Cs2Cu2MgI6 (space group P21/m)
functional: r²SCAN+rVV10
E_form: -1.06 eV atom⁻¹

Sr4PdO5 (space group I4/m)
functional: r²SCAN
E_form: -2.39 eV atom⁻¹

Sc3In3Se4S2 (space group Cmcm)
functional: r²SCAN+rVV10
E_form: -1.42 eV atom⁻¹

FeTe (space group Cmme)
functional: r²SCAN
E_form: -0.13 eV atom⁻¹

CsCl-type RhIn (space group Pm-3m)
functional: r²SCAN
E_form: -0.52 eV atom⁻¹

SrLa3Al2Ir2O12 (space group P1)
functional: r²SCAN
E_form: -2.80 eV atom⁻¹

BaCu (space group P63/mmc)
functional: r²SCAN
E_form: -0.04 eV atom⁻¹

CaScInTeSe6 (space group C2)
functional: r²SCAN+rVV10
E_form: -1.09 eV atom⁻¹

Ag2SeS (space group I-42d)
functional: r²SCAN
E_form: 0.10 eV atom⁻¹

Y6VO12 (space group R-3)
functional: r²SCAN
E_form: -3.49 eV atom⁻¹

FeCoSi2 (space group P21)
functional: r²SCAN
E_form: -0.40 eV atom⁻¹

Sr10AgO2(PO4)6 (space group P-3)
functional: r²SCAN
E_form: -3.00 eV atom⁻¹

BaRuO3 (space group P3)
functional: r²SCAN
E_form: -2.03 eV atom⁻¹

LiBa3SiTe4I3 (space group P63)
functional: HSE06
E_form: -1.45 eV atom⁻¹

BaCdSe2 (space group Pnma)
functional: LAK
E_form: -1.55 eV atom⁻¹

HgBe3Te4 (space group P63mc)
functional: r²SCAN
E_form: -0.35 eV atom⁻¹

Co2VGe (space group Fm-3m)
functional: r²SCAN
E_form: -0.24 eV atom⁻¹

Li2(NH3)2AsH (space group P1)
functional: vdW-DF3-opt2
E_form: -0.37 eV atom⁻¹

Al9O14 (space group C2/m)
functional: r²SCAN
E_form: -3.17 eV atom⁻¹

Hf3CoSi3 (space group Cmcm)
functional: r²SCAN
E_form: -0.84 eV atom⁻¹

Ta32GaSe7 (space group P4mm)
functional: r²SCAN+rVV10
E_form: -0.28 eV atom⁻¹

Y2AuAlO5 (space group P-6m2)
functional: r²SCAN
E_form: -3.04 eV atom⁻¹

Sc5Ti4N7 (space group C2/m)
functional: LDA
E_form: -2.03 eV atom⁻¹

Pu4MnFe3Si4 (space group P-42m)
functional: r²SCAN
E_form: -0.42 eV atom⁻¹

Li2Ag8Pb5Mg5S20 (space group I-4)
functional: r²SCAN+rVV10
E_form: -0.62 eV atom⁻¹

N2H8ThW6S20Br8Cl6 (space group P-1)
functional: HSE06+D3
E_form: -0.64 eV atom⁻¹

Lu7HfW11SbO48 (space group P1)
functional: r²SCAN
E_form: -2.77 eV atom⁻¹

silicon carbide (SiC) (space group Pbam)
functional: r²SCAN
E_form: -0.27 eV atom⁻¹
lab value: SiC (phase not stated): formation enthalpy = -65.3 kJ/mol (298 K, marked uncertain)

La2Th (space group I4/mmm)
functional: r²SCAN+rVV10
E_form: 0.00 eV atom⁻¹

Ac3Cu4Si4 (space group Immm)
functional: r²SCAN
E_form: -0.51 eV atom⁻¹

CuNiF6 (space group R-3)
functional: r²SCAN+U+rVV10
E_form: -1.74 eV atom⁻¹

LiLa2YTa2O8F4 (space group P-1)
functional: r²SCAN
E_form: -3.69 eV atom⁻¹